Cu3Au-type Cu₃Pd, Ta replacing Pd (Ta_Pd), substitution level 1/8 / r2SCAN+rVV10 / energy of substitution: 1.40 eV
Pd12In3Sn in P4/mmm, Hg substituting for In (site 1 of 2), 1 in 6 / PET-OMAD-S (machine-learned potential) / energy of substitution: 1.21 eV
SiO2 in P6322, Na substituting for Si, 1 in 12 / HSE06 (remark: doubtful: it includes the strain energy of another functional's geometry) / energy of substitution: 12.16 eV
Ag₂BiIn₅Ni₂ in #156, Pb replacing In (Pb_In) (6-fold site), substitution level 1/15 / r2SCAN+SOC / energy of substitution: 0.49 eV